DFT results

Task: estimate the harmonic transition-state theory on RPBE//rev-vdW-DF2 result for the reaction BH3* → BH2* + H* on Mo(321) precovered with 16.2 B per nm² (1.11 nm² cell) (remark: the barrier may be too high, as the path starts above the reactants' lowest state; the surface itself rearranges; the layer rearranges into a higher form than its reference, and a lower one may exist; the search may have missed a lower arrangement of the layer).
Answer: log10 of the forward rate constant in s⁻¹ (200 °C) 6.7, log10 of the forward rate constant in s⁻¹ (300 °C) 7.8, log10 of the forward rate constant in s⁻¹ (400 °C) 8.6, log10 of the backward rate constant in s⁻¹ (300 °C, per site at unit coverages) 7.0 and log10 of the reaction probability per collision from the gas (300 °C) 0.0

Q: What does harmonic transition-state theory on rev-vdW-DF2 give for RhCl(CO)$_2$* → RhCl(CO)* + CO* on C$_2$H$_5$/Rh(111) (C$_2$H$_5$ precoverage = 5.0 nm⁻²) (surface cell area 1.01 nm²) (remark: this method missed its lab check on clean surfaces' barriers; the layer rearranges into a higher form than its reference, and a lower one may exist; the saddle has no imaginary mode on a rigid slab; may be too fast, as any rise to the separated fragments isn't counted)?
A: The log10 of the forward rate constant in s⁻¹ (200 °C) is 12.2, the log10 of the forward rate constant in s⁻¹ (300 °C) is 12.3 and the log10 of the forward rate constant in s⁻¹ (400 °C) is 12.3.

Task: estimate the harmonic transition-state theory on r2SCAN+rVV10//rev-vdW-DF2 result for the reaction N2H4* → NH2NH* + H* on Ru(10-15) precovered with 2.4 Me-amd per nm² (1.69 nm² cell, Me-amd: N,N'-dimethylacetamidinate) (remark: the same calculation in rev-vdW-DF2 missed its lab check on clean surfaces' barriers; the barrier may be too high, as the path starts above the reactants' lowest state).
Answer: log10 of the forward rate constant in s⁻¹ (200 °C) 6.5, log10 of the forward rate constant in s⁻¹ (300 °C) 7.7, log10 of the forward rate constant in s⁻¹ (400 °C) 8.6 and log10 of the backward rate constant in s⁻¹ (300 °C, per site at unit coverages) 2.4

Task: estimate the harmonic transition-state theory on r2SCAN+rVV10//rev-vdW-DF2 result for the reaction IrH(CO)4* → Ir(CO)4* + H* on Ir(111) precovered with 5.8 NH per nm² (1.03 nm² cell) (remark: the same calculation in rev-vdW-DF2 missed its lab check on clean surfaces' barriers; the layer rearranges into a higher form than its reference, and a lower one may exist; an adsorbed state may be short-lived; may be too fast, as any rise to the separated fragments isn't counted).
Answer: log10 of the forward rate constant in s⁻¹ (200 °C) 12.1, log10 of the forward rate constant in s⁻¹ (300 °C) 12.3 and log10 of the forward rate constant in s⁻¹ (400 °C) 12.5